Calculated properties

| formula | system | method | remark | vacancy-hop activation energy relative to Ru self-diffusion (migration barrier difference minus binding energy) [eV] |
|---|---|---|---|---|
| W on Ru's site in amorphous Ru50Ta50 | mean over sites | RPBE on r2SCAN geometries | the same calculation in r2SCAN missed its lab check; a learned potential made the glass; only 1 site gave a value; sites were chosen for an easy hop of the host's atom | 0.02 |